DFT results

CuCdCrF6 [P-31c]; PBE+U; net magnetic moment 0.3 μB per atom
HfN$_{3}$TiZr [#156], -0.8% isotropic strain within the (0001) plane; PBEsol; density of states within about 0.4 eV of the Fermi level 0.336 states/eV per atom; energy relative to the unstrained cell 2.230 meV/atom; mean in-plane stress, positive in tension -4.116 GPa
F$_{4}$HgMg [#65]; AM05; calculated band gap 2.0 eV
Fe [#225]; PBE (remark: doubtful); elastic constant C44 241.6 GPa; Poisson's ratio (Hill average) 0.247; longitudinal speed of sound in a polycrystal 7.581 km/s; transverse speed of sound in a polycrystal 4.397 km/s; elastic Debye temperature 666.7 K [measured: Fe (Im-3m): Poisson's ratio 0.3 (polycrystalline average), longitudinal speed of sound 5920 m/s (acoustic wave velocities), transverse speed of sound 3.23 km/s (polycrystal, 293 K); Fe (α, bcc, Im-3m): Debye temperature 467 K]
Ba$_{2}$OPbSr [#123], +3.6% isotropic strain within the (001) plane; PBE; mean in-plane stress, positive in tension 1.859 GPa
Sr2AlSbO6 [Fm-3m]; LAK; volume 12 Å³ per atom
MoW [#67]; r2SCAN; density of states within about 0.2 eV of the Fermi level 0.489 states/eV per atom; mean Fermi velocity 7.765 10⁵ m/s
PtS$_{4}$Sn, ultrathin sheet, uniaxially strained by +3% along a shortest lattice vector, transverse dimensions unchanged; PBEsol; hole mass (harmonic mean over directions) 0.498 m_e; energy relative to the unstrained cell 8.531 meV/atom; uniaxial stress, positive in tension 2.495 N/m